Simulation summary

Calculations on the (100) surface of LaCoGeN (space group P4/nmm) (3.8 Å film) with PBEsol+SOC yield a vacuum work function of 3.18 eV.